DFT results

Crystal	Symmetry	System	Method	Remark	Result
Li3Zn3Ti6O16	P2_1, monoclinic	gap: HSE06, wavelength: 589, thickness: 500	r2SCAN+U with independent particles and HSE06's gap, where absorption reaches 1 per μm	by direct transitions alone, 0.20 eV above the indirect gap	E(α = 1 μm⁻¹) 1.69 eV
CaIn2C2	P-3m1, trigonal	-	r²SCAN	-	crystal density 5.89 g/cm^3; E_coh 4.00 eV atom⁻¹
IrPS	P2_13, cubic	-	HSE06	-	computed VBM–CBM gap 2.68 eV
Ni3Sb	Pmmn	(110) surface, no spin	PBEsol	-	vacuum work function 4.46 eV